Calculated properties

| compound | symmetry | case | method | remark | result |
|---|---|---|---|---|---|
| RbSbO2 | C2/c | (001) surface, 7.0 Å film | DFT (PBEsol) | - | electron affinity (EA) 2.26 eV |
| Br6CrLiRb2(10-10) slab | P-3m1 | film thickness 12.6 Å | DFT (LDA) | - | electron affinity (EA) 3.87 eV |
| majindeite (Mg2Mo3O8) | - | Mo-site La (LaMo), site fraction 1/6 | hybrid DFT (HSE06) | doubtful: the cells may differ in a second way, such as a distortion that only some of them made, so their differences needn't come from the stated change | theoretical largest eigenvalue gap in the neighborhood of the Fermi level 1.116 eV; theoretical electronic gap between occupied and empty levels 0.000 eV |
| Hf6PtSn | Pm-3 | Pt-site Ir (IrPt), site fraction 1/4 | DFT (r2SCAN) | - | ΔE_sub 0.51 eV |